Relaxed structures from a DFT study of the gas-phase protolysis MoH2(EtCp)2 + HI → MoH2(EtCp)I + EtCpH; EtCpH: 1-ethylcyclopentadiene

They can include metastable forms and fragments. Learned potentials proposed many of the starting structures.

A free molecule (7 C, 11 H, 1 I and 1 Mo atoms, singlet), relaxed in ωB97X-D3(BJ):
20
pbc="F F F"
Mo 0.24 1.309 0.723
C 1.538 -1.961 0.252
H 2.151 -1.678 -0.619
H 1.815 -1.301 1.091
H 1.812 -2.99 0.53
C 0.043 -1.858 -0.052
H -0.54 -2.187 0.822
H -0.218 -2.54 -0.881
C -0.403 -0.468 -0.417
C -1.626 0.154 -0.016
H -2.374 -0.297 0.634
C -1.682 1.453 -0.563
H -2.48 2.176 -0.408
C -0.495 1.668 -1.325
H -0.249 2.578 -1.869
C 0.294 0.467 -1.265
H 1.233 0.289 -1.788
H -0.684 2.646 1.035
H -0.618 0.551 1.922
I 2.242 1.99 2.193

A free molecule (7 C, 11 H, 1 I and 1 Mo atoms, triplet), relaxed in ωB97X-D3(BJ):
20
pbc="F F F"
Mo -0.541 1.441 0.483
C -1.425 -2.079 -0.211
H -1.533 -1.983 -1.303
H -2.116 -1.359 0.257
H -1.751 -3.092 0.067
C 0.016 -1.837 0.238
H 0.681 -2.59 -0.22
H 0.102 -1.972 1.327
C 0.56 -0.475 -0.112
C 1.443 0.296 0.7
H 1.811 0.008 1.684
C 1.736 1.507 0.014
H 2.387 2.303 0.368
C 1.059 1.473 -1.242
H 1.071 2.265 -1.991
C 0.343 0.253 -1.33
H -0.283 -0.062 -2.164
H -0.623 1.249 2.16
H 0.119 2.745 1.289
I -3.055 1.909 -0.015

The reactants' complex (14 C, 21 H, 1 I and 1 Mo atoms, singlet), relaxed in ωB97X-D3(BJ):
37
pbc="F F F"
Mo 0.549 0.179 -0.481
C -3.293 1.248 -0.096
H -4.07 1.918 0.303
H -2.735 0.817 0.749
H -3.804 0.426 -0.62
C -2.353 2.009 -1.027
H -1.916 2.873 -0.503
H -2.927 2.418 -1.878
C -1.231 1.183 -1.6
C -1.254 -0.214 -1.873
H -2.063 -0.896 -1.617
C -0.045 -0.589 -2.529
H 0.2 -1.583 -2.897
C 0.739 0.601 -2.661
H 1.708 0.67 -3.153
C 0.017 1.692 -2.075
H 0.322 2.737 -2.047
C -0.018 -1.219 3.223
H -0.358 -1.992 3.929
H -0.872 -0.917 2.598
H 0.295 -0.345 3.816
C 1.12 -1.751 2.356
H 1.971 -2.041 2.998
H 0.804 -2.668 1.837
C 1.65 -0.776 1.336
C 1.713 0.639 1.473
H 1.3 1.213 2.299
C 2.398 1.186 0.352
H 2.623 2.239 0.192
C 2.774 0.088 -0.488
H 3.349 0.158 -1.409
C 2.302 -1.126 0.11
H 2.465 -2.14 -0.251
H -0.488 -0.9 0.282
H -0.386 1.074 0.565
I -0.357 -3.918 -0.76
H -0.129 -2.295 -0.453
